1. CoNiPd (I4mm): r2SCAN mean Bader basin volume (Co) 10.7 Å³, mean Bader basin volume (Ni) 11.2 Å³, mean Bader basin volume (Pd) 14.7 Å³
2. Rb2Co3S4 (Ibam): r2SCAN mean Bader basin volume (Rb) 26.4 Å³, mean Bader basin volume (Co) 12.7 Å³, mean Bader basin volume (S) 28.6 Å³
3. BaCd (Pm-3m): r2SCAN mean Bader basin volume (Ba) 32.5 Å³, mean Bader basin volume (Cd) 43.7 Å³
4. Na₂CaRuO₄ (Imma): r2SCAN mean Bader basin volume (Na) 8.0 Å³, mean Bader basin volume (Ca) 11.0 Å³, mean Bader basin volume (Ru) 11.7 Å³, mean Bader basin volume (O) 14.2 Å³
5. Ca₂Y (Cmcm): r2SCAN mean Bader basin volume (Ca) 28.5 Å³, mean Bader basin volume (Y) 59.5 Å³
6. Sr₅Si₂N₆ (C2/m): r2SCAN mean Bader basin volume (Sr) 18.1 Å³, mean Bader basin volume (Si) 3.7 Å³, mean Bader basin volume (N) 19.5 Å³
7. LaZn₂Ga (Amm2): r2SCAN mean Bader basin volume (La) 22.7 Å³, mean Bader basin volume (Zn) 18.7 Å³, mean Bader basin volume (Ga) 21.3 Å³
8. phospham (PN₂H) (P2/c): r2SCAN mean Bader basin volume (P) 3.3 Å³, mean Bader basin volume (N) 15.6 Å³, mean Bader basin volume (H) 2.9 Å³